crystal, case, theory, remark, (+/0) thermodynamic transition level below the conduction band edge [eV], (0/-) thermodynamic transition level below the conduction band edge [eV], (+/-) thermodynamic transition level above the valence band edge [eV], (+/0) thermodynamic transition level above the valence band edge [eV], (0/-) thermodynamic transition level above the valence band edge [eV]
amorphous gallium zinc oxide (1:2 Ga:Zn) with one O replaced by N, averaged over sites, HSE06 (relaxed in HSE06), "a learned potential made the glass; not checked against measurements, and a related check on crystals missed", 1.40, 1.14, 1.52, 1.40, 1.65